DFT results

PBEsol run on GB diffusion of La in the Σ5 (210)[001] symmetric tilt GB of fcc Rh (remark: the same calculation in r2SCAN missed its lab check; may depend on the cell's width) finished: migration barrier of the La interstitial or interstitialcy (along [001]) = 1.99 eV, migration barrier of the La interstitial or interstitialcy (along [1-20]) = 1.99 eV